According to GGA-PBEsol, MgSnCSe (R3m) (-0.8% uniaxial strain along [11-20]) has an atomic volume of 22 Å3/atom.
According to GGA-PBE, monoclinic ruthenium palladium silicide RuPd3Si8 (C2/m, monoclinic) (at a pressure of 4.5 GPa) has an atomic volume of 15 Å3/atom.